DFT results

At the DD-r2SCANH with spin-orbit coupling level, NbO2I (Ama2, no. 40) shows a difference between the lowest direct and fundamental band gaps (E_dir − Eg) in DD-r2SCANH of 0.23 eV.
At the r2SCAN+rVV10, averaged at 300 K level, TlFeO2 (I-42d, no. 122) shows a direction-averaged hole mass of 1.90 m₀.